| compound | symmetry | theory | result |
|---|---|---|---|
| orthorhombic ZnCaBa2O4 | Cmmm | rigid-ion Morse (force field) | max. Γ phonon freq. (computed cell) 519.5 cm-1 |
| AlInGaBSb2As2 | Pm | DFT (PBEsol) | max. Γ phonon freq. (computed cell) 526.4 cm-1; mixing enthalpy with respect to Pm AlInGaBAs4 and Pm AlInGaBSb4 22.5 meV per atom |
| tetragonal ZnCd2Se2Te | I-4m2 | r2SCAN meta-GGA | max. Γ phonon freq. (computed cell) 192.3 cm-1 |
| rhombohedral TiHfMg2O6 | R3 | r2SCAN meta-GGA | max. Γ phonon freq. (computed cell) 773.3 cm-1; mixing enthalpy with respect to R3c MgTiO3 and R3c MgHfO3 13.99 meV per atom |